Compound; System; Theory; Remark; min. d(Cl–Zr), adsorbate Cl to surface Zr [angstrom]; min. d(Si–O), adsorbate Si to surface O [angstrom]; Shortest O-H···Cl hydrogen bond length, from surface H to acceptor Cl [angstrom]; Largest change in d(Si–Cl) from the free to the adsorbed molecule [angstrom]; Largest change in d(Si–H) from the free to the adsorbed molecule [angstrom]
SiH2Cl2 adsorbed on the hydroxylated (-111) surface of monoclinic ZrO2 carrying 2.3 terminal OH, 2.3 bridging OH and 2.3 H2O per nm²; coverage 0.75 per nm², intact; r2SCAN+rVV10; "partly dissociated, with a bond stretched by over 18%; at best metastable, as a reacted form is lower in r2SCAN+rVV10; a bond of the surface opens"; 2.73; 1.69; 2.22; 0.374; -0.007